First-principles data

1. gaseous Htfac, name: trifluoroacetylacetone (enol): G0W0@ωB97X-D3(BJ)//ωB97X-D3(BJ) (remark: not checked against measurements) ionization energy of occupied level 22, counted from the highest, degenerate levels grouped 32.4 eV, ionization energy of occupied level 23, counted from the highest, degenerate levels grouped 33.8 eV, ionization energy of occupied level 24, counted from the highest, degenerate levels grouped 38.4 eV, ionization energy of occupied level 25, counted from the highest, degenerate levels grouped 41.1 eV